DFT results

At the PBEsol level, AuCu<sub>3</sub> (space group Pmm2) shows a heat of formation of 0.0 eV/atom. Measurements on AuCu3 (phase not stated) find a formation enthalpy of -27.5 kJ/mol (298 K).
According to LDA, KBr<sub>2</sub>Cl (space group R-3m) has a heat of formation of -1.1 eV/atom.
At the r2SCAN level, SiGeSe<sub>4</sub>O<sub>12</sub> (space group P-1) shows a heat of formation of -1.3 eV/atom.
At the r2SCAN level, Ge<sub>2</sub>C<sub>3</sub> (space group I-4m2) shows a heat of formation of 0.6 eV/atom.
At the r2SCAN+SOC level, AlNb2C2 (space group Immm) shows a heat of formation of -0.3 eV/atom.
According to MACE-MPA-0 (machine-learned potential), Be<sub>2</sub>Mg<sub>2</sub>STe<sub>3</sub> (space group P-4m2) has a heat of formation of -0.6 eV/atom.
According to LDA, barium phosphide (space group P-3m1) has a heat of formation of -1.0 eV/atom. Experimentally, Ba3P2 (phase not stated) has a formation enthalpy of -118 kcal/mol (298 K).
According to PET-OMat-S (machine-learned potential), HfTaPd<sub>10</sub> (space group C2/m) has a heat of formation of -0.5 eV/atom.
According to PET-MAD-S 1.6 (machine-learned potential), MgAuP (space group P4/nmm) has a heat of formation of -0.3 eV/atom.
At the PBEsol level, Sc<sub>3</sub>InAl<sub>2</sub>N<sub>6</sub> (space group P-3m1) shows a heat of formation of -1.4 eV/atom.
At the HSE06 level, Ca2MgNP (space group P4/mmm) shows a heat of formation of -1.0 eV/atom.
At the rVV10 level, In<sub>4</sub>TeSe<sub>2</sub>S (space group Cm) shows a heat of formation of -0.5 eV/atom.